formula & space group & method & total magnetic moment per atom [μ_B/atom] \\
\hline
TaNpNaO$_6$ & P$\bar{3}$1c & r²SCAN+U & 0.11 \\
Al$_5$Mn$_2$Nb & I4/mmm & r²SCAN & 0.60 \\
Fe$_2$CdAsO$_4$ & C2/c & r²SCAN+U & 0.00 \\
CuTlBr$_5$ & C2/c & r²SCAN+rVV10 & 0.00 \\
ZrMnO$_4$ & P2/c & r²SCAN+U & 0.00 \\
Ga$_4$NiV$_3$ & Pmn2$_1$ & r²SCAN & 0.00 \\
Co2P-type FeMnP & - & r²SCAN & 1.33 \\
Nb$_4$FeMnO$_{12}$ & P2$_1$ & r²SCAN+U & 0.00 \\
VTa$_2$Se$_2$S$_4$ & R3m & r²SCAN+rVV10 & 0.26 \\
AuV$_8$Nb$_3$ & P3m1 & r²SCAN & 0.08 \\
Cu$_2$ZrSc$_3$ & P4mm & r²SCAN & 0.25 \\
Fe$_2$KAs$_2$ & I4/mmm & r²SCAN & 0.00 \\